{"formula": "In5Sn2Bi5", "sg": "C2/m, #12", "case": "Ge at the Bi position (GeBi) (12-fold site), substitution level 1/15", "xc": "HSE06 hybrid DFT", "electronic DOS in a window of about ±0.4 eV centered on the Fermi energy [states/eV per atom]": 0.456}
{"formula": "Hf3Ti2N5 (110)", "sg": "I4/mmm, #139", "case": "8.8 Å slab", "xc": "r2SCAN+SOC", "work function Φ [eV]": 2.10}
{"formula": "Pt4S3Se5", "sg": "Pm, #6", "xc": "vdW-DF-cx", "remark": "doubtful: it includes the strain energy of another functional's geometry", "formation enthalpy [eV atom⁻¹]": -0.38}
{"formula": "FeIr2Pt", "case": "(100) thin film, t ≈ 8 Å, outermost Fe atoms replaced with Co", "xc": "r2SCAN meta-GGA", "electronic DOS in a window of about ±0.2 eV centered on the Fermi energy [states/eV per atom]": 0.882, "spin polarization near the Fermi level [%]": -16.72, "maximum spin magnetic moment on a single atom [μB]": 3.249}
{"formula": "MoW3Si4Ge4", "sg": "Immm, #71", "xc": "PET-OMat-S (machine-learned potential)", "incompressibility [GPa]": 185}
{"formula": "TaNbIn", "sg": "I4mm", "xc": "r2SCAN meta-GGA", "lattice parameter a [Å]": 3.495, "c [Å]": 9.450, "theoretical density [g/cm3]": 11.18, "average distance from each atom to its closest neighbor [Å]": 2.868, "separation of the closest pair of atoms [Å]": 2.802}
{"formula": "ZB gallium(III) arsenide", "case": "Sb at the Ga position (SbGa), substitution level 1/16", "xc": "SCAN+rVV10", "remark": "doubtful: it includes the strain energy of another functional's geometry", "energy of substitution [eV]": 2.64}
{"formula": "Mg2Rh (110)", "sg": "I4/mmm, #139", "case": "11.2 Å slab", "xc": "SevenNet-l3i5 (machine-learned potential)", "γ_surf [J m-2]": 0.84}
{"formula": "GaAlP2", "sg": "R-3m, #166", "xc": "HSE06 hybrid DFT", "mean atomic volume [A^3/atom]": 20.8}
{"formula": "YAuSi", "sg": "P-6m2", "case": "(11-20) surface, 10.7 Å film", "xc": "HSE06 hybrid DFT", "electronic DOS in a window of about ±0.2 eV centered on the Fermi energy [states/eV per atom]": 0.317}
{"formula": "Zr2CuSi4 (001)", "sg": "Cmcm, #63", "case": "7.3 Å slab", "xc": "r2SCAN meta-GGA", "average distance from each atom to its closest neighbor [Å]": 2.471, "z_max − z_min of the slab's atomic positions [Å]": 5.746, "separation of the closest pair of atoms [Å]": 2.240}
{"formula": "MgCdZnTe3", "sg": "Cm, #8", "xc": "r2SCAN+SOC", "CBM effective mass [m_0]": 0.13}
{"formula": "ScIn3GaN5", "sg": "Imm2", "case": "(100) surface, 5.2 Å film", "xc": "HSE06 hybrid DFT", "remark": "doubtful: the cells may differ in a second way, such as a distortion that only some of them made, so their differences needn't come from the stated change", "calculated lowest direct bandgap [eV]": 0.866}
{"formula": "Ni3AlTe4", "sg": "I-42m, #121", "xc": "r2SCAN meta-GGA", "electronic DOS in a window of about ±0.4 eV centered on the Fermi energy [states/eV per atom]": 0.812}
{"formula": "ZnS2C2O6F6", "sg": "R-3, #148", "case": "isolated sheet, 1L nanosheet", "xc": "r2SCAN+D3(BJ)", "energy of cleavage [J m-2]": 0.12}
{"formula": "La3GaO", "sg": "P4/mmm, #123", "case": "neutral Ga interstitial (Ga_i), 25-atom supercell, referenced to the pure elements", "xc": "r2SCAN+SOC", "remark": "doubtful: it includes the strain energy of another functional's geometry", "E_form [eV]": 0.44}
{"formula": "Ta3WMo2 (110)", "sg": "P4/mmm, #123", "case": "6.8 Å slab", "xc": "r2SCAN+rVV10", "electronic DOS in a window of about ±0.2 eV centered on the Fermi energy [states/eV per atom]": 0.986}
{"formula": "Nb5Se4", "sg": "I4/m, #87", "case": "Ga at the Nb position (GaNb) (7-fold site), substitution level 1/15", "xc": "r2SCAN meta-GGA", "lattice parameter a [Å]": 9.923, "c [Å]": 3.486, "average bond length at the dopant site (7 nearest neighbors) [Å]": 2.798, "relative change in mean atomic volume [%]": 0.645}
{"formula": "Sr4CaTe5", "sg": "I4/mmm, #139", "xc": "r2SCAN+D4", "hole effective mass (harmonic mean over directions) [m_0]": 0.381}
{"formula": "MgPd4In3", "sg": "I4/mmm, #139", "xc": "HISS", "electronic DOS in a window of about ±0.4 eV centered on the Fermi energy [states/eV per atom]": 0.261}
{"formula": "LaAs5", "sg": "P21/m, #11", "case": "P at the As position (PAs) (5-fold site), substitution level 1/30", "xc": "vdW-DF", "remark": "doubtful: it includes the strain energy of another functional's geometry", "energy of substitution [eV]": 0.03}
{"formula": "YGa3Al2", "sg": "P-3m1, #164", "case": "neutral Ga monovacancy (VGa) (14-fold site), 36-site supercell", "xc": "HISS", "electronic DOS in a window of about ±0.4 eV centered on the Fermi energy [states/eV per atom]": 0.281}
{"formula": "C3Se2Cl4", "sg": "P21/m, #11", "case": "neutral Cl monovacancy (VCl) (site 3 of 3), 36-site supercell", "xc": "DFT-LDA", "remark": "doubtful", "calculated largest gap near EF [eV]": 0.811}
{"formula": "La6AgAu3", "sg": "Amm2, #38", "xc": "r2SCAN meta-GGA", "electronic DOS in a window of about ±0.4 eV centered on the Fermi energy [states/eV per atom]": 1.024, "shear modulus (VRH average) [GPa]": 18.11, "Young's modulus (Voigt–Reuss–Hill average) [GPa]": 47.01, "mixing enthalpy with respect to I4/mmm La3Au2 and I4/mmm La3Ag2 [meV atom⁻¹]": -1.654, "VRH Poisson's ratio": 0.298, "aggregate compressional wave velocity VP [km/s]": 2.677}
{"formula": "HgZn3S4 (11-20)", "sg": "P3m1, #156", "case": "9.6 Å slab", "xc": "r2SCAN meta-GGA", "γ_surf [J m-2]": 0.37}
{"formula": "FrInO2", "sg": "I-42d, #122", "xc": "DFT (PBEsol)", "incompressibility [GPa]": 49}
{"formula": "RbHS", "sg": "Cmcm", "case": "neutral S interstitial, 24-atom cell, from the pure elements", "xc": "MS0", "remark": "doubtful: it includes the strain energy of another functional's geometry", "E_form [eV]": 0.51}
{"formula": "YSc3C2S2", "sg": "P3m1, #156", "case": "neutral C interstitial (C_i), 32-atom supercell, referenced to the pure elements", "xc": "r2SCAN+SOC", "remark": "doubtful: it includes the strain energy of another functional's geometry", "E_form [eV]": 1.27}
{"formula": "elpasolite K2NaCrF6 (110)", "case": "5.8 Å slab", "xc": "HISS", "electron affinity χ [eV]": 1.53}
{"formula": "CaNbB4", "sg": "P6/mmm", "case": "(11-20) surface, 4.6 Å film", "xc": "r2SCAN meta-GGA", "work function Φ [eV]": 3.58}
{"formula": "Sr2PdZnAl6", "sg": "R-3, #148", "case": "Si at the Al position (SiAl), substitution level 1/24", "xc": "OFR2", "electronic DOS in a window of about ±0.4 eV centered on the Fermi energy [states/eV per atom]": 0.302}
{"formula": "Ni5Ga4Al", "sg": "P4/mmm, #123", "xc": "MACE-MPA-0 (machine-learned potential)", "formation enthalpy [eV atom⁻¹]": -0.43}